compound  space group  method  density ρ [g/cm^3]  mean NN distance [angstrom]  unit-cell edge length a [angstrom]  cell parameter along the c axis [angstrom]  mean bond length between the Re site and its 6 nearest neighbours [angstrom]
rhombohedral Re2S3Se  R3m, no. 160  r2SCAN+D3(BJ)  8.079  2.402  3.305  71.40  2.413